G0W0@ωB97X-D3(BJ)//ωB97X-D3(BJ) predicts that gaseous BH(NHMe)2 (name: bis(methylamino)borane) (remark: not checked against measurements) has an EB of occupied level 11 (numbered from the HOMO, degenerate levels grouped) of 21.9 eV, an EB of occupied level 12 (numbered from the HOMO, degenerate levels grouped) of 22.1 eV, an EB of occupied level 13 (numbered from the HOMO, degenerate levels grouped) of 27.1 eV and an EB of occupied level 14 (numbered from the HOMO, degenerate levels grouped) of 27.8 eV.

G0W0@ωB97X-D3(BJ)//ωB97X-D3(BJ) gives gaseous SiH2(OMe2) (name: (dimethyl ether)dihydridosilicon) (remark: not checked against measurements) an EB of occupied level 11 (numbered from the HOMO, degenerate levels grouped) of 22.7 eV, an EB of occupied level 12 (numbered from the HOMO, degenerate levels grouped) of 24.8 eV and an EB of occupied level 13 (numbered from the HOMO, degenerate levels grouped) of 33.7 eV.